At the PBEsol level, La8SnPb5 (space group I-4) shows a density of electronic states g(E) within roughly 0.4 eV on either side of the Fermi level of 0.694 states/eV per atom and a formation energy referenced to the I-43d phases of La4Pb3 and La4Sn3 of -0.048 meV per atom.

At the PBEsol level, WNbSe3Te (space group P3m1, trigonal) (remark: doubtful: the average over energy may be far from the value at the Fermi level itself, and can even change the other way) shows a density of electronic states g(E) within roughly 0.4 eV on either side of the Fermi level of 0.482 states/eV per atom.

At the PBEsol level, B2 RuSc (remark: doubtful) shows a density of electronic states g(E) within roughly 0.4 eV on either side of the Fermi level of 0.830 states/eV per atom.

At the r2SCAN+SOC level, Zn substituting for Al in ThRhAl (space group P-62m) (16.7% Zn) shows a density of electronic states g(E) within roughly 0.4 eV on either side of the Fermi level of 0.633 states/eV per atom.

According to LDA, the neutral point defect O_i in tin germanide (SnGe9) (space group Cm, monoclinic) (calculated in a cell of 30 atoms) has a density of electronic states g(E) within roughly 0.4 eV on either side of the Fermi level of 0.053 states/eV per atom.

According to PBE, TiNbCo4 intermetallic (space group F-43m, cubic) has a density of electronic states g(E) within roughly 0.4 eV on either side of the Fermi level of 1.389 states/eV per atom.

According to vdW-DF-cx, the neutral point defect Ge_i in germanium arsenide (space group I4mm, tetragonal) (calculated in a cell of 32 atoms) has a density of electronic states g(E) within roughly 0.4 eV on either side of the Fermi level of 0.295 states/eV per atom.

According to PBE, the neutral point defect V_C in Ga2CO (space group P3m1, trigonal) (calculated in a cell of 36 atoms) has a density of electronic states g(E) within roughly 0.4 eV on either side of the Fermi level of 0.057 states/eV per atom.

At the PBE level, Ag4Al3In intermetallic (space group P-6m2, hexagonal) shows a density of electronic states g(E) within roughly 0.4 eV on either side of the Fermi level of 0.287 states/eV per atom.

According to PBE, the neutral point defect Zr_Hf in HfZrMo4 intermetallic (space group F-43m, cubic) (calculated in a cell of 24 atoms) has a density of electronic states g(E) within roughly 0.4 eV on either side of the Fermi level of 0.620 states/eV per atom.

At the r²SCAN level, tin copper oxide (Sn3CuO4) (space group P4mm, tetragonal) (remark: doubtful) shows a density of electronic states g(E) within roughly 0.4 eV on either side of the Fermi level of 0.180 states/eV per atom.

According to PBEsol, the neutral point defect V_Sr in strontium zirconium ruthenium oxide (Sr2ZrRuO6) (space group I4/m, tetragonal) (calculated in a cell of 30 atoms) (remark: doubtful: the cell isn't fully relaxed) has a density of electronic states g(E) within roughly 0.4 eV on either side of the Fermi level of 0.289 states/eV per atom, a spin polarization near the Fermi level of -2.21 %, a total magnetization of the cell of 7.577 μ_B and a max. atomic spin moment m_s of 1.677 μ_B.

At the PBEsol level, a neutral B vacancy in NiB (space group Cmcm) (24-atom cell) shows a density of electronic states g(E) within roughly 0.4 eV on either side of the Fermi level of 0.349 states/eV per atom.

According to r²SCAN, Zr2CN (space group R-3m, rhombohedral) has a density of electronic states g(E) within roughly 0.4 eV on either side of the Fermi level of 0.234 states/eV per atom.

At the LAK level, fcc copper shows a density of electronic states g(E) within roughly 0.4 eV on either side of the Fermi level of 0.310 states/eV per atom, an isotropically averaged Drude plasma energy of 9.316 eV and a bulk resistivity × MFP, directional mean of 6.602 10⁻¹⁶ Ω m². In the lab, it shows a plasma energy of 9.3 eV (optical constants).

At the PBE level, the point defect Mo_Ti (next to 2 C and 4 N) in Ti5CN4 (space group I4/m, tetragonal) (1 out of 15) shows a density of electronic states g(E) within roughly 0.4 eV on either side of the Fermi level of 0.399 states/eV per atom.